According to hybrid DFT (HSE06), VNbY$_{2}$O$_{8}$ (No. 119) has an energy of mixing ΔE$_{mix}$ (reference states: YVO$_{4}$ and YNbO$_{4}$, both in space group I41/amd) of 0.535 meV/atom.